DFT results

When the reaction N2H4* + Br* → NH2NH* + HBr* on N-terminated ε-TaN(10-11) is calculated with rev-vdW-DF2, the d(N–H) at the transition state for the bond being cleaved is 2.68 Å, the transition-state H–Br distance for the bond being formed is 1.50 Å, the magnitude of the imaginary vibrational wavenumber at the saddle point, slab kept rigid is 93 1/cm, the q_ads(TS), net Bader charge is -0.63 e and the ZPVE correction to the forward barrier height is -0.21 eV.
We ran rev-vdW-DF2 on NH3(ads) → NH2(ads) + H(ads) on Mo(110) at a N(CH3)2 precoverage of 2.7 nm⁻² (1.12 nm² cell) and found that its d(N–H) at the transition state for the bond being cleaved is 1.31 Å, its magnitude of the imaginary vibrational wavenumber at the saddle point, slab kept rigid is 1246 1/cm, its q_ads(TS), net Bader charge is -0.33 e and its ZPVE correction to the forward barrier height is -0.18 eV.
We ran rev-vdW-DF2 on H loss from adsorbed NH2N to give NHN* and H* on β-Mo2N(001) with Mo/N termination and found that its d(N–H) at the transition state for the bond being cleaved is 1.37 Å, its magnitude of the imaginary vibrational wavenumber at the saddle point, slab kept rigid is 1205 1/cm, its q_ads(TS), net Bader charge is -1.03 e and its ZPVE correction to the forward barrier height is -0.17 eV.
When the reaction Ti(NH2)Cl3* → Ti(HCl)(NH)Cl2* on N/Ti-terminated TiN(100) is calculated with rev-vdW-DF2, the d(N–H) at the transition state for the bond being cleaved is 2.45 Å, the transition-state Cl–H distance for the bond being formed is 1.30 Å, the magnitude of the imaginary vibrational wavenumber at the saddle point, slab kept rigid is 190 1/cm, the q_ads(TS), net Bader charge is -0.54 e and the ZPVE correction to the forward barrier height is -0.18 eV.
When the formation of NH2* and H* from NH3* on the Ru(0001) slab with Cp preadsorbed at a surface density of 1.3 nm⁻² (1.59 nm² cell) is calculated with rev-vdW-DF2, the d(N–H) at the transition state for the bond being cleaved is 1.55 Å, the magnitude of the imaginary vibrational wavenumber at the saddle point, slab kept rigid is 1152 1/cm, the q_ads(TS), net Bader charge is -0.28 e and the ZPVE correction to the forward barrier height is -0.25 eV.